Calculated properties

C6H4F8N2P4 (space group P-1, triclinic) by r2SCAN+rVV10 -> electron effective mass at 23° from [111] 1.8 m_0, electron effective mass at 18° from [1−1−1] 2.2 m_0, electron effective mass at 13° from [01−1] 5.3 m_0